crystal & symmetry & system & functional & remark & result \\
\hline
V$_{5}$Ga$_{2}$Si & Fmmm, No. 69 & neutral v$_{Ga}$ center, 32-atom simulation cell & r2SCAN+SOC & - & electronic density of states near the Fermi level (within about 0.4 eV) 0.617 states/eV per atom \\
Ta & Im-3m & Hf substituting for Ta, 1 in 32 & r2SCAN+rVV10 & - & electronic density of states near the Fermi level (within about 0.4 eV) 1.273 states/eV per atom \\
La$_{2}$AsSe & I4$_{1}$/amd, No. 141 & Sn$_{As}$ center, 1 in every 8 substituted & r2SCAN meta-GGA & - & electronic density of states near the Fermi level (within about 0.4 eV) 0.388 states/eV per atom \\
Ni3Si4 & R-3m & Ge substituting for Si (6-fold site), 1 in 16 & HSE06 hybrid DFT & - & electronic density of states near the Fermi level (within about 0.4 eV) 0.242 states/eV per atom \\
RuPtNi$_{2}$Al$_{4}$ & P4/mmm, No. 123 & Ag$_{Pt}$ center, 1 in every 4 substituted & r2SCAN+SOC & - & electronic density of states near the Fermi level (within about 0.4 eV) 0.380 states/eV per atom \\
Mg$_{2}$LaPt$_{2}$ & P2/m, No. 10 & In$_{Mg}$ center, 1 in every 12 substituted & DFT (PBEsol) & - & electronic density of states near the Fermi level (within about 0.4 eV) 0.544 states/eV per atom \\
ScTaCr4 & F-43m & - & WC & - & electronic density of states near the Fermi level (within about 0.4 eV) 0.670 states/eV per atom \\
TaNbMo$_{4}$P$_{6}$ & P$\bar{6}$m2, No. 187 & As$_{P}$ center (next to 3 Mo and 3 Ta), 1 in every 18 substituted & DFT (PBEsol) & - & electronic density of states near the Fermi level (within about 0.4 eV) 0.434 states/eV per atom \\
Nb$_{3}$Si$_{2}$ & P4/mbm, No. 127 & - & r2SCAN+SOC & - & electronic density of states near the Fermi level (within about 0.4 eV) 0.542 states/eV per atom \\
Ba$_{2}$Ir$_{2}$SnSi & P4mm, No. 99 & neutral V$_{Ba}$ center (next to 4 Ir and 4 Sn), 24-atom simulation cell & HSE12s & - & electronic density of states near the Fermi level (within about 0.4 eV) 0.467 states/eV per atom \\
Ti$_{2}$Co$_{3}$Si & P6$_{3}$/mmc, No. 194 & Mn$_{Ti}$ center, 1 in every 12 substituted & DFT (PBEsol) & - & electronic density of states near the Fermi level (within about 0.4 eV) 1.046 states/eV per atom; spin polarisation in the vicinity of the Fermi level -4.98 %; M$_{tot}$ per cell 3.438 μ_B; maximum spin magnetic moment on a single atom 2.950 μ_B \\
Hf$_{6}$C$_{5}$O & C2/m, No. 12 & neutral V$_{Hf}$ center (site 1 of 2), 36-atom simulation cell & r2SCAN meta-GGA & - & electronic density of states near the Fermi level (within about 0.4 eV) 0.149 states/eV per atom \\
Pd$_{5}$BiSe & P4/mmm, No. 123 & - & DFT-LDA & - & electronic density of states near the Fermi level (within about 0.4 eV) 0.617 states/eV per atom \\
TiNb$_{2}$V$_{3}$N$_{6}$ & P1, No. 1 & neutral v$_{N}$ center (site 4 of 6), 36-atom simulation cell & DFT (PBEsol) & - & electronic density of states near the Fermi level (within about 0.4 eV) 0.593 states/eV per atom \\
RhSb$_{3}$Se$_{6}$S$_{2}$ & C2/m, No. 12 & - & LAK & - & electronic density of states near the Fermi level (within about 0.4 eV) 0.362 states/eV per atom \\
RuCo2NiAl4 & C2 & - & r2SCAN meta-GGA & doubtful: the cells may be in different spin or electronic states, so their differences needn't come from the stated change & electronic density of states near the Fermi level (within about 0.4 eV) 0.276 states/eV per atom; spin polarisation in the vicinity of the Fermi level 6.63 % \\